When the point defect Rhᵢ in Si (charge 0, spin 1/2, about C2v symmetry, nucleus: Si with 4 Si at 2.34 to 2.39 Å and 1 Rh at 2.50 Å, 2.5 Å from the atom with the most spin, mean of 2 alike) is calculated with DFT-HSE06 (remark: sensitive to the k-mesh; the isotropic part lacks core polarization), the weakest principal silicon-29 hyperfine coupling is -1.18 MHz, the median-magnitude eigenvalue of A(²⁹Si) is -2.17 MHz and the largest-magnitude principal value of the ²⁹Si hyperfine tensor is -25.5 MHz. When the point defect Cr_Si in β-Si₃N₄ (charge +1, spin 1/2, about Cs symmetry, nucleus: Si with 4 N at 1.72 to 1.77 Å, 3.06 Å from the atom with the most spin) is calculated with DFT-HSE06 (remark: the isotropic part lacks core polarization), the weakest principal silicon-29 hyperfine coupling is -9.48 MHz, the median-magnitude eigenvalue of A(²⁹Si) is -9.63 MHz and the largest-magnitude principal value of the ²⁹Si hyperfine tensor is -13.7 MHz. We ran DFT-HSE06 on interstitial B in 4H-SiC (P63mc) (4H polytype, charge +2, spin 1/2, about C3v symmetry, nucleus: Si with 4 C at 1.88 to 1.91 Å, 3.93 Å from the atom with the most spin, mean of 3 alike) (remark: the isotropic part lacks core polarization) and found that its weakest principal silicon-29 hyperfine coupling is -6.32 MHz, its median-magnitude eigenvalue of A(²⁹Si) is -6.52 MHz and its largest-magnitude principal value of the ²⁹Si hyperfine tensor is -7.53 MHz. When the point defect Cr_Si in quartz (SiO₂) (P3₂21) (charge -2, spin 2, about C2 symmetry, nucleus: Si with 4 O at 1.56 to 1.65 Å, 3.11 Å from the atom with the most spin, mean of 2 alike) is calculated with DFT-HSE06 (remark: the isotropic part lacks core polarization), the weakest principal silicon-29 hyperfine coupling is -0.13 MHz, the median-magnitude eigenvalue of A(²⁹Si) is 0.17 MHz and the largest-magnitude principal value of the ²⁹Si hyperfine tensor is -1.58 MHz. When the v_Si–v_N complex in sinoite (Si₂N₂O) (charge +1, spin 1, about C1 symmetry, nucleus: Si with 1 O at 1.62 Å and 3 N at 1.72 to 1.74 Å, 1.72 Å from the atom with the most spin, mean of 2 alike) is calculated with DFT-HSE06 (remark: the isotropic part lacks core polarization), the weakest principal silicon-29 hyperfine coupling is 15.1 MHz, the median-magnitude eigenvalue of A(²⁹Si) is 15.9 MHz and the largest-magnitude principal value of the ²⁹Si hyperfine tensor is 16.1 MHz.